compound & space group & theory & remark & mean electronic relative permittivity & long-wavelength refractive index (mean over directions) \\
\hline
CdCaBaO3 & Cmcm, No. 63 & r2SCAN+D3(BJ) & - & 4.018 & 2.005 \\
Zr2La2O5Te2 & I4/mmm, No. 139 & GGA-PBEsol & doubtful & 7.346 & 2.710 \\